Calculated properties

| Compound | Symmetry | Case | Theory | Remark | Segregation energy per H atom from the bulk to the relaxed fracture surface (negative for an embrittler) [eV] | Relative shift of the relaxed separation work from the pure-crystal value [%] |
|---|---|---|---|---|---|---|
| Cu | #225 | cleavage through a sheet of interstitial H in the (111) plane, hydrogen sheet concentration 4.52/nm², equivalent to 1 in every 4 primitive planar cells, neutral supercell, split at an interlayer distance of 2.06 Å | RPBE on rescaled r²SCAN geometries | - | -0.67 | -20.5 |
| Mo | Im-3m | cleavage through a sheet of interstitial H in the (100) plane, 20.14 H per nm² or 2 per primitive cell of the plane, neutral cell, cut between atomic planes 1.58 Å apart | RPBE on rescaled r²SCAN geometries | may be of another magnetic state; may depend on the slab's thickness | -0.90 | -47.2 |